Within r²SCAN+D3(BJ), BiIZn (Cmcm) is found to have a longest center-to-vertex distance in the Zn coordination polyhedron of 2.696 angstrom.